First-principles data

Within WC, Pt2Mo-type VNi2 [Immm] (remark: doubtful: it includes the strain energy of another functional's geometry) is found to have a formation enthalpy of -0.26 eV/atom.
Within RPA@r2SCAN, SrZrO2S [P4mm] is found to have a formation enthalpy of -3.12 eV/atom.